DFT results

Ru substituting for Ti at the coincidence interface of C54 TiSi2(001) with Ru(0001), 1 solute atom per 0.79 nm², 1:3 surface cell match, 29.9° rotation, Ru strained by 2% and 1.4%, a < b < c setting by PBEsol (remark: not checked against measurements; an idealized interface, with no sites tried inside the Ru) → segregation energy at the most stable site, relative to a substitutional site in bulk TiSi2 (negative = favorable segregation) -0.32 eV
zircon-type ZrSiO4, O monovacancy paired with N at the O position, 0 charge state, S = 1/2, symmetry close to Cs by DD-PBE0 on HSE06 geometries (remark: this charge is never the stable one) → net unpaired spin on all nitrogen atoms combined 0.11 electrons, net unpaired spin on all oxygen atoms combined 0.24 electrons, net unpaired spin on all silicon atoms combined 0.46 electrons, net unpaired spin on all zirconium atoms combined 0.20 electrons
Ba-W co-doped m-HfO2 (P21/c), 3.12 cat% Ba and 3.12 cat% W, zero stress, one Hf30BaWO64 special quasirandom structure (SQS) by HSE06 on r2SCAN+rVV10 geometries (remark: not checked against measurements) → calculated VBM–CBM gap (counting any defect levels) 3.4 eV
gallium nitride, Sc at the Ga position paired with Al at the Ga position, charge 0, atom: Al with 4 N at 1.88 to 1.91 Å, part of the defect by HSE06 ΔSCF on r2SCAN geometries (remark: such values missed their lab check, which had only other elements) → Al 2p BE shift referenced to the aluminum-on-gallium defect with charge 0 -0.05 eV
isolated slab with 6 metal-atom layers built from bulk P21/c ZrO2 in the (-111) orientation, bare, doped with 1 N for O and 1 F for O per 44 Å² cell, dopants in the middle layers by r2SCAN+rVV10 (remark: not checked against measurements) → nearest F–N separation 4.01 Å, average change in host bond vectors far from the dopant sites 0.02 Å
rupture of the silicon–oxygen bond of the low-k organosilicate model compound Si(OSiH3)2(CH3)-OSiH3 by the combined action of HF and H3O⁺ in an aqueous medium, 3 additional explicit waters, 1 M preassociated etchant, second alternative path, associative mechanism by LC-ωPBE-D3(BJ)/SMD//B3LYP-D4 (remark: this method missed its lab check) → largest free energy barrier at 25 °C measured from the reactants or any preceding minimum 91.3 kJ mol⁻¹
Al occupying Ti sites at the (131) twin plane in C54 TiSi2, 1.37 solutes/nm², a < b < c setting by r2SCAN (remark: not checked against measurements) → E_seg (best site, relative to the matching site in bulk TiSi2, negative if bound) -0.56 eV
a-In2O3, O atom (bonded to 4 In; 1.74 Å from the defect) at interstitial H (charge +1; as a hydroxyl; nearest metals In at 2.6 Å, In at 2.6 Å, In at 2.6 Å, In at 2.7 Å and In at 2.8 Å) by LAK on r2SCAN geometries (remark: such values missed their lab check; a learned potential made the glass) → electric quadrupole coupling constant C_Q of the O-17 nucleus 2.74 MHz
amorphous In-Zn oxide (In:Zn = 2:1), metal atom (of those within 4 Å) whose 1s level changes most at interstitial H (charge +1) by HSE06 ΔSCF on r2SCAN geometries (remark: not checked against measurements; a learned potential made the glass; some sites aren't minima in HSE06; some sites include a lasting rearrangement of the glass) → 1σ width of the Zn 2p core-level shift (CLS) distribution for the 14 sites where that species is Zn 0.23 eV
stibnite (antimony trisulfide), interstitial Au atom by r2SCAN+rVV10 with HSE06 band edges (remark: a lower state may be missing; spin-orbit coupling matters here, and is left out; less sure for a partly filled d or f shell; a charge may not be stable) → transition level (+3/+1) above Ev 0.22 eV, transition level (+3/+1) below Ec 1.61 eV
hexagonal boron nitride, C at the B position paired with Al at the B position, at the measured lattice, charge 0, spin 1/2, about C1 symmetry, nucleus: B with 3 N at 1.41 to 1.49 Å, 2.58 Å from the atom with the most spin by DD-PBE0 on HSE06 geometries → isotropic hyperfine parameter a for ¹¹B 3.11 MHz, axial part b of the boron-11 hyperfine tensor (where A∥ = a + 2b) 2.43 MHz, CQ(¹¹B) 3.41 MHz, net unpaired spin inside the atomic Voronoi polyhedron 0.041 electrons
reaction SiF3-OHf(OH)3 + H2O assisted by H3PO4 (aqueous Si–O cleavage, Hf silicate cluster model), microsolvated by 3 extra waters, 1 mol/L etchant, associative route by PBE0-D3(BJ)/SMD//B3LYP-D4 (remark: this method missed its lab check; includes the metal's uptake of water; the metal may hold too few waters; forms with a further bridge, which can be much lower, were left out) → ΔG of adduct intermediate IM4 with respect to the separate reactants at 25 °C -7.2 kJ mol⁻¹, Gibbs free energy at 25 °C of the fifth transition structure (breaking Si–O bond) referenced to the infinitely separated reactants 1.3 kJ mol⁻¹, Gibbs free energy of the product complex relative to the separated reactants at 25 °C -39.9 kJ mol⁻¹
gaseous Ni(dmae)2, name: bis(2-dimethylaminoethoxo)nickel by ωB97M-V//ωB97X-D3(BJ) → Ni 3d AO contribution to the ionized MO (vertical ionization) 74 %, O 2p AO contribution to the ionized MO (vertical ionization) 23 %, rms radius of the hole orbital for vertical ionization 1.3 Å
single W adatom on the Cu(111) surface whose outermost layer is one-quarter Mn by RPBE (remark: the same calculation in r2SCAN+rVV10 missed its lab check on metal adatoms; functionals disagree on its spin; the added element's arrangement is assumed) → adatom adsorption energy, E_ads = E(slab+atom) − E(slab) − E(atom) -3.791 eV
amorphous Si3N4 with 4.3 NH2/nm² and 4.3 NH/nm², band of the antisymmetric N-H stretch of NH2 bonded to Si (the lower in wavenumber of 2 such; one mode per cell) at the reacting site after the step N-H* + SiMe3(NMe2) → N-SiMe3* + HNMe2, cell area 1.2 nm² by PBEsol (remark: not checked against measurements; one small patch, and a learned potential made the glass; the product may have lower forms; rough, from few k-points) → in-plane IR intensity per cell (x + y) 35 km/mol
interstitial O2 molecule in 4:1:1 amorphous In-Ga-Zn oxide (ratio In:Ga:Zn), mean across sites adjacent to voids by DD-PBE0 + transition-state theory with r2SCAN prefactors (remark: a learned potential made the glass; not checked against measurements; it may sooner change its charge at most sites; a lower hop is often missed; one hop doesn't show how mobile it is) → log10 of the hop frequency (s⁻¹) of O2 over its lowest migration barrier at 100 °C, q = 0 -11.5, log10 of the hop frequency (s⁻¹) of O2 over its lowest migration barrier at 250 °C, q = 0 -4.7, log10 of the hop frequency (s⁻¹) of O2 over its lowest migration barrier at 400 °C, q = 0 -1.0
Ga-Zn-O in the amorphous phase (Ga:Zn at. ratio 5:1), O atom (bonded to 3 Ga; 2.16 Å from the defect) at an O vacancy (charge +2; the missing O was bonded to 3 Ga; nearest metals Ga at 2.2 Å, Ga at 2.3 Å, Ga at 2.4 Å, Ga at 2.9 Å and Ga at 3.3 Å) by HSE06 on r2SCAN geometries (remark: such values missed their lab check; a learned potential made the glass) → electric quadrupole coupling constant C_Q of the O-17 nucleus 6.35 MHz
Sb substituting for Zr in amorphous Ni50Zr50, average over sites by PBEsol on r2SCAN geometries (remark: not checked against measurements; a learned potential made the glass; only 2 sites gave a value) → energy of substitution with Sb and Zr chemical potentials taken from the bulk elements -0.69 eV
one Na atom on free-standing monolayer 1H-TaS2 with two S vacancies, one in each face and as close as they can be by r2SCAN+rVV10 on rev-vdW-DF2 geometries (remark: not checked against measurements; noisy, as this method makes the sheet falsely magnetic) → penetration barrier through the sheet from the most stable site 3.43 eV
trigonal tantalum hemicarbide (P-3m1, no. 164), interstitial Zn atom by RPBE on r2SCAN geometries (remark: not checked against measurements) → solution energy of Zn relative to bulk Zn 4.75 eV
wurtzite Ga0.67Sc0.33N(0001) sandwiched between short-circuited W-terminated WN(0001) electrodes, 8 cation planes thick, ordered alloy with zigzag chains of the rarer cation, NiAs-type WN strained to fit the film, single domain, at the interface that the polarization points toward by r2SCAN+rVV10 (remark: not checked against measurements; an interface reacted; the film reconstructed here) → distance along the interface normal from the film's last cations to the 1st electrode layer 2.64 Å, electrode rumpling (first atomic layer) 0.09 Å, total Bader charge in the interface-side half of the electrode slab 9.15 e/nm², average Bader charge per N atom in the film's outermost N layer -1.34 e, max. height of film N above the film's terminating cation layer 1.45 Å
2H-WSe2 (P63/mmc) with Te on 6.25% of the Se sites (2.0×10²¹ cm⁻³), bulk layered crystal, periodic array of neutral dopants, at the undoped r2SCAN+rVV10 lattice, no spin-orbit coupling by HSE06 on r2SCAN+rVV10 geometries (remark: this method missed its lab check) → calculated Δ(EC − EV) on doping for the host-like band edges -0.061 eV
N2H4 adsorbed on Rh(111) precovered with 2.5 Me-amd per nm², 1.57 nm² cell, Me-amd: N,N'-dimethylacetamidinate by optB88-vdW//rev-vdW-DF2 (remark: the same calculation in rev-vdW-DF2 missed its lab check on clean surfaces) → adsorption energy, with more negative values meaning stronger binding -1.34 eV
reactant complex of the gas-phase ligand exchange Ti(CH3)Cl3 + Al(N(CH3)2)3 → Ti(N(CH3)2)Cl3 + Al(N(CH3)2)2(CH3), S = 0 by PW6B95-D3(BJ)//ωB97X-D3(BJ) (remark: not checked against measurements) → enthalpy relative to the separated reactants at 298 K -127.3 kJ mol⁻¹